Calculated properties

MnRu4Si3 (space group I4/mmm), on the lattice of MnRu4Ge3
functional: PBEsol
shear sound speed (polycrystalline): 3.252 km s⁻¹
Debye temperature from elastic constants: 456.5 K